Simulation summary

Formula & System & Functional & Remark & Reaction barrier with respect to the adsorbed reactant [eV] & Relative energy of the transition state, with the separated reactants as zero [eV] & E$_{TS}$ − E$_{products}$(ads) [eV] & Overall activation energy with desorption included, taken as the largest climb from any state to a later one [eV] \\
\hline
a-SiO$_2$ surface, F surface density 4.1 nm⁻² & ligand transfer F* + SiHCl(CH3)2 → Cl* + SiHF(CH3)2, which hands Cl to a top Si atom (originally bonded to 3 O and 1 F), 1.45 nm² surface cell & ωB97M-V//r2SCAN+rVV10 with a CCSD(T) cluster correction & r2SCAN+rVV10 missed its lab check on barriers; one patch of a glass that a learned potential made & 2.02 & 1.52 & 1.68 & 2.02 \\